r2SCAN run on Ta3Fe5B2 (P4/mbm) (remark: the magnetic order is undecided) finished: largest atomic moment = 0.97 μB, magnetisation = 0.04 T, size of the spin polarisation at Fermi level = 9 %, lead of parallel spins over the best other order = -31 meV per magnetic atom
r2SCAN run on Lu2Os3Al (P6_3/mmc) finished: largest atomic moment = 0.40 μB, magnetisation = 0.12 T, size of the spin polarisation at Fermi level = 41 %, lead of parallel spins over the best other order = 1 meV per magnetic atom
r2SCAN run on Ba2AgUO6 (I4/m) finished: largest atomic moment = 0.40 μB, magnetisation = 0.00 T, lead of parallel spins over the best other order = -19.2 meV per magnetic atom
PBE run on CrRhO3 (R3c) finished: largest atomic moment = 2.32 μB, magnetisation = 0.68 T, lead of parallel spins over the best other order = 7 meV per magnetic atom